First-principles data

Compound & System & Method & Remark & Share of the named motion in the band [%] \\
\hline
Si(100)-(2×1), with one NH2 and one H on each dimer, and every NH2 on the same side of the row & band of the rock of CH3 bonded to Si (the highest in wavenumber of 3 such; 3 modes per cell) at the reacting site after the step N-H* + SiMe3(NMe2) → N-SiMe3* + HNMe2, 1.2 nm² cell & r²SCAN+rVV10 & the product may have lower forms & 71 \\
α-cristobalite SiO$_2$(101) slab bearing 4.9 single silanols (≡Si-OH) per square nanometer of surface & band of the torsion of OH bonded to Si (mixed with the bend of HfH bonded to five C, N and O; the lower in wavenumber of 2 such; one mode per cell) at the reacting site after the step O-Hf(C5H5)(NMe2)2* → O-HfH(C5H5)(NMe2)* + MeN=CH2 (earlier: HfCp(NMe2)3 binds at O-H and loses NMe2 as HNMe2), 1.6 nm² cell & r²SCAN+rVV10 & the product may have lower forms; less sure, as it couples to atoms that were held & 75 \\
GaN(0001) slab with its topmost Ga atoms present as 75% Ga–NH$_2$ and 25% Ga–NH$_3$ & band of the scissor of NH2 bonded to Ga (mixed with the antisymmetric deformation of NH3 bonded to Ga; the 2nd highest in wavenumber of 4 such; 3 modes per cell), 1.0 nm² cell & r²SCAN+rVV10 & the slab has an unscreened polarization field & 79 \\
Si$_{0.5}$Ge$_{0.5}$(100)-(2×1):H (one H bonded to each dimer atom) & band of the bend of SiH bonded to three Ge (mixed with the bend of SiH bonded to two Ge and Si; 2 modes per cell) at the reacting site before the step Si-H* + Hf(NMe2)4 → Si-Hf(NMe2)3* + HNMe2, 1.2 nm² cell & r²SCAN+rVV10 & one random arrangement of the alloy & 76 \\
hydroxylated α-Al$_2$O$_3$(0001) surface with 15.3 bridging OH groups per nm² & band of the Al-O stretch of OH bonded to two Al (one mode per cell) at the reacting site after the step O-H* + MoF6 → O-MoF5* + HF, 1.4 nm² cell & r²SCAN+rVV10 & the product may have lower forms; less sure, as it couples to atoms that were held & 48 \\
hydroxylated monoclinic HfO$_2$($\bar{1}$11) with terminal and bridging OH densities of 2.3 and 2.3 nm⁻² respectively & band of the bend of OH bonded to two Hf (the 4th highest in wavenumber of 4 such; one mode per cell) at the reacting site after the step O-H* + Hf(OMe)4 → O-Hf(OMe)3* + MeOH, 1.3 nm² cell & r²SCAN+rVV10 & the product may have lower forms & 77 \\
β-Si$_3$N$_4$(0001) surface terminated with 6.0 NH$_2$ and 6.0 NH per nm² & band of the rock of CH3 bonded to C (mixed with the C-C stretch of CH2 bonded to C and Si; C-C stretch of CH3 bonded to C; the lower in wavenumber of 2 such; one mode per cell) at the reacting site after the step N-H* + Si(nPr)Cl3 → N-Si(nPr)Cl2* + HCl, 1.5 nm² cell & r²SCAN+rVV10 & the product may have lower forms & 36 \\
bare AlN(10-10) & band of the antisymmetric deformation of CH3 bonded to Al and Si (mixed with the antisymmetric deformation of CH3 bonded to Si; 2 modes per cell) at the reacting site after the step SiMe3(NMe2) → SiMe3* + NMe2*, 0.9 nm² cell & r²SCAN+rVV10 & the product may have lower forms & 51 \\